DFT results

crystal; space group; functional; onset energy of strong light absorption (abs. coeff. 10/μm) [eV]; R at 589 nm [%]; refractive index n (λ = 589 nm); optical constant k at λ = 589 nm; refractive index n (λ = 193 nm); optical constant k at λ = 193 nm
RhPSe; P213; mBJ; 2.024; 50.53; 5.803; 0.801; 1.521; 2.317
LiCu3ZrTe4; P-43m; HSE06; 2.723; 27.08; 3.170; 0.000; 1.800; 1.460